DFT results

The (101̄1) surface of C₅MoTi₄ in P6₃/mmc was studied in DFT (r2SCAN), where its surface energy γ equals 2.92 J/m^2.